Cu2ZnGeS2Se2 (Fmm2) by DFT (PBEsol) -> mean atomic volume 19.7 Å^3/atom
MgHgS2 (C2/m) by DFT (PBEsol) -> modulus of rigidity (Hill average) 14.60 GPa, VRH-averaged elastic modulus E 38.02 GPa, VRH Poisson's ratio 0.302, longitudinal wave speed c_L in a polycrystal 3.045 km s⁻¹, polycrystalline transverse sound velocity 1.622 km s⁻¹